Y2TiPd9 (P4/mmm) by DFT-r2SCAN -> Im ε_inter at ħω = 3 eV 28, Im ε_inter at ħω = 5 eV 8.6
Sc4TaRu5 (P4/mmm) by DFT-r2SCAN -> Im ε_inter at ħω = 0.5 eV 36, Im ε_inter at ħω = 0.75 eV 18, Im ε_inter at ħω = 1 eV 10, Im ε_inter at ħω = 1.25 eV 9.9, Im ε_inter at ħω = 1.5 eV 15, Im ε_inter at ħω = 2 eV 17
magnesium iridium silicide (Mg5Ir6Si) (Immm, No. 71) by DFT-r2SCAN -> Im ε_inter at ħω = 3 eV 9.9, Im ε_inter at ħω = 5 eV 6.1
intermetallic La3Ag5Zn6 (Immm, No. 71) by DFT-r2SCAN -> Im ε_inter at ħω = 3 eV 7.0, Im ε_inter at ħω = 5 eV 6.6